Computed values

Task: estimate the rVV10 result for orthorhombic InMn2B2 in #65.
Answer: DOS within ~0.4 eV of E_F 0.711 states/eV per atom